Simulation summary

formula; symmetry; case; theory; bulk modulus [GPa]
FeRuP; Pnma; no spin; DFT-r2SCAN; 277
Lu3TlB; Pm-3m; -; DFT-r2SCAN; 69
Be11C4N2; P-4m2; -; r²SCAN+rVV10; 205
IrBe; Pm-3m; -; DFT-r2SCAN; 271
L21 Rh2MnGe; -; -; DFT-r2SCAN; 209
LaAu4Sb2; R-3m; -; DFT-r2SCAN; 75
NdThRu3Si3; P4/nmm; -; DFT-r2SCAN; 122
AgHgAsSe3; Cc; -; r²SCAN+rVV10; 35
B2 Mg0.5Hg0.5; -; -; DFT-r2SCAN; 56
MoPt; Pmma; -; DFT-r2SCAN; 297
YCoGa5; P4/mmm; -; DFT-r2SCAN; 97
ThSeS; P-62m; -; r²SCAN+rVV10; 104
GdPd2Si; Pnma; -; DFT-r2SCAN; 132
KCd2Zn2Sb3; P63/mmc; -; r²SCAN+rVV10; 35
Ti3Ru3AlGe2; P-62m; -; DFT-r2SCAN; 196
Tm2Pd4SnSb; R-3m; -; DFT-PBE; 109